Simulation summary

## gas-phase reaction Mo(NEt2)4 → MoH(NEt2)3 + EtN=CHMe
ωB97M(2)//PBE0-D3(BJ) results
remark: not checked against measurements; the saddle lies below the separated products; the products need a change of spin
enthalpy of activation, ΔH‡, at T = 298 K for one step: 101.9 kJ mol⁻¹